DFT results

Crystal, Space group, Theory, Wire grid polariser extinction ratio (ER) at 193 nm [dB], Transmittance of the wire-grid polarizer at 193 nm [%]
eta-AuSn4, Ccce, "Meep, on r2SCAN", 5.8, 26
β-SrCN2, R-3m, "Meep, on r2SCAN with the gap of HSE06", 13.9, 45
Li₂B₂S₅, "C2/c, #15", "Meep, on r2SCAN+rVV10 with the gap of HSE06", 36.0, 12
Gd₅Ru₂O₁₂, "C2/m, #12", "Meep, on r2SCAN with the gap of HSE06", 24.0, 29
La₃HfO, "Pm3̄m, #221", "Meep, on r2SCAN", 7.7, 20
K₃Ni₂O₄, "Cmcm, #63", "Meep, on r2SCAN+U with the gap of HSE06", 20.2, 32
La2NiTiO6, P21/c, "Meep, on r2SCAN+U with the gap of HSE06", 35.4, 24
Ba₂PrSbO₆, "R3̄, #148", "Meep, on r2SCAN with the gap of HSE06", 3.5, 69
Sb₂TeI, "R3̄m, #166", "Meep, on r2SCAN+rVV10", 5.2, 18
Ag₃Sn, "I4/mmm, #139", "Meep, on r2SCAN", 9.3, 22